Computed values

We ran rev-vdW-DF2 on CH$_{3}$CH$_{2}$OH* → CH$_{3}$CH$_{2}$O* + H* on Ir(111) precovered with 7.8 Cl/nm² (in-plane cell area 1.03 nm²) (remark: the layer rearranges into a higher form than its reference, and a lower one may exist; the search may have missed a lower arrangement of the layer) and found that its O-H bond length in the transition state (breaking bond) is 1.60 Å, its absolute value of the transition-state imaginary frequency, frozen slab is 222 cm⁻¹, its net Bader charge of the adsorbate at the transition state is -0.14 e and its zero-point energy contribution to the forward activation barrier is -0.17 eV. When the reaction CH3OH* → CH3O* + H* on Ru(0001) precovered with 5.9 CO per nm² (1.02 nm² cell) is calculated with rev-vdW-DF2, the O-H bond length in the transition state (breaking bond) is 1.49 Å, the absolute value of the transition-state imaginary frequency, frozen slab is 762 cm⁻¹, the net Bader charge of the adsorbate at the transition state is -0.28 e and the zero-point energy contribution to the forward activation barrier is -0.26 eV. We ran rev-vdW-DF2 on the elementary step HCOOH* → HCOO* + H* on EtCp-covered Rh(111) (1.9 EtCp nm⁻²) (in-plane cell area 1.57 nm²) and found that its O-H bond length in the transition state (breaking bond) is 1.36 Å, its absolute value of the transition-state imaginary frequency, frozen slab is 925 cm⁻¹, its net Bader charge of the adsorbate at the transition state is -0.37 e and its zero-point energy contribution to the forward activation barrier is -0.17 eV. When splitting of H$_{2}$O* into OH* and H* on Si-terminated RhSi(011) in the MnP structure type, indexed with b < a < c, precovered by 12.6 Si per square nanometre (in-plane cell area 1.58 nm²) is calculated with rev-vdW-DF2 (remark: the surface itself rearranges; the layer rearranges into a higher form than its reference, and a lower one may exist; the search may have missed a lower arrangement of the layer), the O-H bond length in the transition state (breaking bond) is 1.26 Å, the absolute value of the transition-state imaginary frequency, frozen slab is 1231 cm⁻¹, the net Bader charge of the adsorbate at the transition state is -0.48 e and the zero-point energy contribution to the forward activation barrier is -0.14 eV. We ran rev-vdW-DF2 on the reaction H2O* + O* → 2 OH* on Si/Ti-terminated C54-TiSi2(131) (axes a < b < c) and found that its O-H bond length in the transition state (breaking bond) is 1.26 Å, its hydrogen-oxygen distance in the activated complex (bond being formed) is 1.18 Å, its absolute value of the transition-state imaginary frequency, frozen slab is 746 cm⁻¹, its net Bader charge of the adsorbate at the transition state is -1.45 e and its zero-point energy contribution to the forward activation barrier is -0.12 eV.